DD-r²SCANH predicts that SrCa2MoN4 (Pmn21) has a calculated smallest direct gap of 4.304 eV.